Computed values

Formula	Symmetry	Case	Method	Remark	Result
Rb$_{3}$Na$_{2}$ScF$_{9}$	#164	-	HSE06	-	largest absolute integrated magnetization in any F atomic sphere 0.34 Bohr magnetons
LaSbTe	#62	-	r²SCAN+rVV10	-	Te-site field-gradient asymmetry parameter 0.21
Ti$_{3}$Ir$_{2}$Ge$_{3}$	#189	-	r²SCAN	-	iridium electric field gradient (V$_{zz}$) 9.68 ×10²¹ V/m²; Ir-site field-gradient asymmetry parameter 0.09
ZrPtGa$_{5}$	#123	-	r²SCAN	-	platinum electric field gradient (V$_{zz}$) 3.51 ×10²¹ V/m²; Pt-site field-gradient asymmetry parameter 0.00
MnAuGa	#187	-	r²SCAN	-	Au quadrupolar coupling magnitude 197 MHz; frequency of the uppermost Au NQR line 98.3 MHz
SrYCuTe2Se	Cmcm	-	HSE06 + SOC	-	Seebeck coefficient along b at zero doping and T = 600 K 0 μV/K
Al2Si2O7	C2/c	interstitial O	r²SCAN with HSE06 band edges	-	(2+/+) thermodynamic transition level above the valence band edge 0.65 eV
tetragonal Bi$_{2}$OS$_{2}$(001) grown on kesterite-type Cu$_{2}$ZnGeTe$_{4}$(001)	-	-	r²SCAN+rVV10	-	interface dipole (ID) -0.26 eV
MgMnF$_{6}$	#163	-	r²SCAN + SOC	-	Mn orbital moment for magnetization along the c axis -0.017 Bohr magnetons; orbital magnetic moment of manganese with spins along [1 $\bar{1}$ 0] -0.017 Bohr magnetons
Cs$_{2}$PbPuSe$_{4}$	#10	-	r²SCAN+rVV10	-	average Bader volume of Cs 38.5 Å3; average Bader volume of Pb 26.3 Å3; average Bader volume of Pu 20.8 Å3; average Bader volume of Se 36.9 Å3
1L-MoTeSe/1L-PbI$_{2}$	-	-	r²SCAN+rVV10 with HSE06 band edges	-	barrier height for electrons going from PbI$_{2}$ to MoTeSe 0.159 eV
Sc$_{3}$Hf$_{3}$MnTe$_{2}$	#189	-	r²SCAN	-	universal elastic anisotropy (A$_{U}$) 0.62
ScAuAl	#62	-	r²SCAN	-	Au quadrupolar coupling magnitude 209 MHz; frequency of the uppermost Au NQR line 106 MHz
Na2Au2UTe4	C2/m	-	r²SCAN+rVV10	-	gold electric field gradient (V$_{zz}$) 7.13 ×10²¹ V/m²; Au-site field-gradient asymmetry parameter 0.31
Y$_{2}$CoAu	#38	-	r²SCAN + SOC	-	magnetic anisotropy constant K 0.25 MJ/m³; magnetocrystalline anisotropy (MCA) 0.14 meV per magnetic atom
cristobalite-type BAsO$_{4}$	-	O$_{i}$	HSE06	-	(−/2−) thermodynamic transition level above the valence band edge 4.94 eV; (−/2−) thermodynamic transition level below the conduction band edge 1.92 eV
Nb$_{2}$CrRh$_{9}$	#123	-	r²SCAN + SOC	-	Cr orbital moment for magnetization along the c axis 0.000 Bohr magnetons; orbital magnetic moment of chromium with spins along [110] -0.011 Bohr magnetons
PdPtSb$_{2}$	#164	-	r²SCAN	-	platinum electric field gradient (V$_{zz}$) -3.68 ×10²¹ V/m²; Pt-site field-gradient asymmetry parameter 0.00
Hf$_{3}$Co$_{2}$NiGa$_{3}$	#189	-	r²SCAN	-	Weiss temperature θ$_{W}$ 152 K; magnon bandwidth 576 meV; max. magnon speed 140 km/s; minimum spin-wave velocity 66 km/s
Ba$_{3}$NF$_{3}$	#11	S$_{F}$, site 2e at 0.65 0.25 0.61, in equilibrium with the phases into which the crystal would decompose	r²SCAN with HSE06 band edges	further charges may be stable	E$_{form}$ at the VBM (q = 0) 1.55 eV; E$_{form}$ at the VBM (q = -1) 2.29 eV
α-LaS$_{2}$	#14	-	HSE06 + SOC	-	largest principal value of the undoped σ/τ tensor at 600 K 2.5e-05 ×10¹⁸ per Ω m s; intrinsic conductivity per relaxation time σ/τ at 600 K along the second most conductive axis 2e-05 ×10¹⁸ per Ω m s
α-Al$_{2}$O$_{3}$	-	Mn$_{Al}$, in the growth that favours it most	r²SCAN with HSE06 band edges	further charges may be stable	formation energy for E$_{F}$ in the middle of the band gap 0.70 eV
TlPt2Se3	P-3m1	Se vacancy	DD-RSH-CAM	-	(0/−) thermodynamic transition level above the valence band edge 0.65 eV; (0/−) thermodynamic transition level below the conduction band edge 0.27 eV; (−/2−) thermodynamic transition level above the valence band edge 0.86 eV; (−/2−) thermodynamic transition level below the conduction band edge 0.06 eV
wolframite InTaO4	P2/c	-	r²SCAN	-	polaron-renormalised hole mass 6.1 m0
beta-Ga$_{2}$O$_{3}$	-	V$_{O}$–Sn$_{Ga}$	HSE06	-	E$_{bind}$ for Fermi level in the middle of the gap (positive if bound) -0.85 eV
Yb/GaN(10$\bar{1}$0)	-	-	r²SCAN	-	energy per unit interface area -0.18 J m⁻²
Ca$_{4}$Ag$_{2}$AuZn	#166	-	r²SCAN	-	gold electric field gradient (V$_{zz}$) 1.80 ×10²¹ V/m²; Au-site field-gradient asymmetry parameter 0.00; Au quadrupolar coupling magnitude 23.8 MHz; frequency of the uppermost Au NQR line 11.9 MHz
Rb$_{4}$CmF$_{10}$	#2	-	r²SCAN	-	net spin moment with SOC 3.83 μB per formula unit
Ba$_{2}$ScO$_{3}$F	#107	H$_{i}$, in the growth that favours it most	r²SCAN with HSE06 band edges	-	E$_{form}$ at the VBM (q = +1) -1.19 eV
Mg2NbNi3Sb3	Cc	-	GW (G₀W₀@r²SCAN)	-	calculated min. direct gap 0.64 eV; calculated E$_{g}$ (with SOC) 0.62 eV; calculated E$_{g}$^dir (with SOC) 0.64 eV
Ba$_{2}$Au$_{2}$Bi$_{3}$	#12	-	r²SCAN+rVV10	-	gold electric field gradient (V$_{zz}$) 5.64 ×10²¹ V/m²; Au-site field-gradient asymmetry parameter 0.09
LiMgPdSn-type TiFeCoAl	-	p-type conduction	HSE06 + SOC	-	highest power factor normalised by the relaxation time at 300 K 10 ×10¹⁰ W/(m K² s); highest power factor normalised by the relaxation time at 600 K 30 ×10¹⁰ W/(m K² s); highest power factor normalised by the relaxation time at 900 K 62 ×10¹⁰ W/(m K² s)